First-principles data

| compound | symmetry | case | theory | remark | result |
|---|---|---|---|---|---|
| amorphous indium zinc oxide with an atomic In:Zn ratio of 2:1 | - | In atom (bonded to 5 O; 2.63 Å from the defect) at two interstitial H from a split H2 (charge 0; as one H on metal and a hydroxyl; the metals nearest to either H are Zn at 1.7 Å, In at 2.1 Å, In at 2.6 Å, In at 2.8 Å and In at 2.9 Å) | LAK on r2SCAN geometries | such values missed their lab check, which had only other elements; a learned potential made the glass | ¹¹⁵In NMR quadrupolar coupling parameter C_Q -314 MHz |
| reaction Ni(Me-amd)2(g) + [Al(CH3)2Cl]2(g) → NiAl(s) + Al(Me-amd)Cl2(g) + CH3NC(CH3)NCH2(g) + 1/2 H2(g) + 4 CH3(g) | - | Me-amd: N,N'-dimethylacetamidinate | r2SCAN+rVV10//rev-vdW-DF2 | this method missed its lab check, putting depositions too far uphill | electronic contribution to the reaction energy 5.65 eV; ΔG at 200 °C with each gas at 1 bar 2.00 eV; ΔG at 300 °C with each gas at 1 bar 1.35 eV; ΔG at 400 °C with each gas at 1 bar 0.71 eV |
| Zn on Hf's site near the interface of amorphous HfO2 on amorphous InGa3Zn2O8 | - | 2.5 Å into the amorphous HfO2 from interface 2, at a site bonded to 6 O | r2SCAN | one site in one model; includes a wider rearrangement of the stack; involves a charge at which the stack's own anions bond to each other; not converged with the cell's size; the same calculation in HSE06 missed its lab check | effective Hubbard correlation energy U of the defect at charge +1 -0.75 eV; effective Hubbard correlation energy U of the defect at charge 0 1.29 eV; effective Hubbard correlation energy U of the defect at charge -1 -0.79 eV |
| Ni (nickel) | Fm-3m | freestanding [110]-oriented nanowire, 0.61 nm in diameter,, 7-atom repeat unit | RPBE on rescaled PBEsol geometries | - | maximum atomic magnetic moment 0.79 μ_B; min. on-site moment μ_min (negative if antiparallel to μ_max) 0.78 μ_B; net magnetic moment per 7-atom cell (sum of atomic moments) 5.49 μ_B |
| rhombohedral lanthanum aluminate | R-3c | F_O-H_i pair, charge 0, C1 symmetry, local vibrational mode: the 2nd highest of 3 | PBEsol at r2SCAN's lattice | - | harmonic mode frequency ω (80-site supercell, Brillouin zone sampled at one point) 1322 cm⁻¹ |
| Ga7AlAs8 | F-43m | Pb on Ga's site, an ordered alloy, on the 4a site with 4 As neighbours at a mean 2.46 Å | HSE06 | spin-orbit coupling matters here, and is left out; this method missed its lab check | transition level ε(0/1+) measured from the VBM 1.41 eV; donor ionization energy (0/1+) 0.08 eV |
| β-Si3N4(0001) with 6.0 NH2 and 6.0 NH per nm² | - | reaction N-H* + AlBr3 → N-AlBr2* + HBr (first ligand exchange), 1.50 nm² cell | r2SCAN+rVV10 | - | zero-point energy correction to the adsorption energy before reaction 0.06 eV; ΔE_ZPE of reaction, separated products minus separated reactants -0.14 eV |
| B1-phase Al0.75Sc0.25N with Mg occupying 8.33% and Hf occupying 8.33% of cation sites | - | zero pressure, one Al28Sc12Hf4Mg4N48 SQS | r2SCAN+rVV10 | - | Q_Bader(Al), mean 2.52 e; Q_Bader(Sc), mean 1.89 e; Q_Bader(Mg), mean 1.71 e; Q_Bader(Hf), mean 2.39 e; Q_Bader(N), mean -2.29 e |